Simulation summary

Q: What does r2SCAN give for the cadmium manganese chromium selenide CdMnCr$_4$Se$_8$ [F$\bar{4}$3m, no. 216] (on the lattice of MgMnCr4Se8)?
A: The maximum spin magnetic moment on a single atom is 4.377 Bohr magnetons.